First-principles data

Task: estimate the RPA+ on HSE06's orbitals result for interstitial C (C_i) diffusion in hexagonal BN (q=-2) (remark: this method missed its lab check).
Answer: migration energy within the (0 0 1) plane 0.94 eV

Q: What does r²SCAN give for a pair made of Ge on a lattice site and N at an interstitial site (Ge_Si–N_i) in Si-I?
A: The pair binding energy (energy cost of separating the pair) for (Ge_Si-N_i)[1+] from Ge_Si[0] + N_i[1+] is 0.10 eV, the pair binding energy (energy cost of separating the pair) for (Ge_Si-N_i)[0] from Ge_Si[0] + N_i[0] is 0.08 eV and the pair binding energy (energy cost of separating the pair) for (Ge_Si-N_i)[1-] from Ge_Si[0] + N_i[1-] is 0.02 eV.

Task: estimate the r²SCAN result for monoclinic RbV3O8 (001) (space group P21/m) (top layer Rb, then 2 O, from the bulk band edges).
Answer: EA 3.76 eV

Q: What does r²SCAN give for orthorhombic SrCu2O3 (001) (space group Cmmm) (top layer half a layer of Sr, then Cu2O3)?
A: The half the trace of the surface stress tensor (tensile positive) is -0.2 N/m.

Task: estimate the HSE result for substitutional Al on the Zn site (AlZn) in tetragonal MgZnSn2As4 (space group I-4).
Answer: E(1+/0) - E_VBM 0.97 eV and E_CBM - E(1+/0) 0.00 eV

Task: estimate the r²SCAN result for the (001) surface of La2IrIn8 (space group P4/mmm) (ending in LaIn over 2 In).
Answer: WF 3.25 eV

Task: estimate the r2SCAN with HSE06 band edges result for substitutional F on the O site (FO) in zircon-type YAsO4 (remark: further charges may be stable).
Answer: zero-phonon line energy E_ZPL for capture of a hole by the defect with charge -1 3.49 eV, reorganization energy for hole capture by the q = -1 defect 1.38 eV, mean energy of the phonons coupled to hole capture by a centre of charge -1 56 meV, Huang–Rhys factor S (lower bound, hole capture, q = -1) 24.8, ΔEb (classical, nonradiative hole capture, q = -1) 0.80 eV and vertical emission energy for radiative hole capture by the -1 state 2.11 eV

Task: estimate the r²SCAN result for a dilute Cu impurity in purple plague (AuAl2) (remark: it replaces Au).
Answer: solution enthalpy at the solid solubility limit 0.05 eV, volume change -6.7 Å³ per solute atom and E_bind of the solute with its most strongly bound neighboring vacancy 0.00 eV

Task: estimate the r2SCAN with HSE06 band edges result for the O self-interstitial (O_i) in sanbornite (BaSi2O5).
Answer: zero-phonon line energy E_ZPL for capture of a hole by the defect with charge -2 3.36 eV, reorganization energy for hole capture by the q = -2 defect 1.64 eV, vertical emission energy for radiative hole capture by the -2 state 1.72 eV and PL FWHM (300 K, hole capture, initial charge -2) 0.76 eV

Task: estimate the r2SCAN+U result for monoclinic BaMn3(P2O7)2 (10-1) (space group P21/c) (top layer half a layer of O, then Mn, half a layer of O, half a layer of O, P, half a layer of O and O, from the bulk band edges).
Answer: ionisation energy 5.93 eV

Q: What does HSE give for a nitrogen–silicon divacancy (VN–VSi) in β-Si3N4 (space group P63/m) (remark: shallow levels aren't counted)?
A: The most positive stable charge state is 2 e and the lowest stable q is -3 e.

Task: estimate the HSE result for interstitial In (In_i) diffusion in polar orthorhombic HfO2 (q=+1).
Answer: migration barrier height along [0 0 1] 1.36 eV

Task: estimate the r2SCAN with HSE06 band edges result for H at an interstitial site (H_i) in tetragonal Tb2Ti2O5S2 (space group I4/mmm) (remark: 4f levels left out).
Answer: E(1+/1-) - E_VBM 1.75 eV and E_CBM - E(1+/1-) 0.14 eV

Q: What does r²SCAN give for cubic Sr (100) (space group Fm-3m) (top layer Sr, then Sr)?
A: The surface energy γ is 0.36 J/m².

Q: What does r²SCAN give for monoclinic LaMoO4F (001) (space group C2/m) (top layer O, then Mo, from the bulk band edges)?
A: The EA is 4.70 eV.

Task: estimate the r²SCAN result for triclinic Cu2ZnSnSeS3 (11-1) (space group P1) (top layer Cu, then SnS2).
Answer: WF 5.41 eV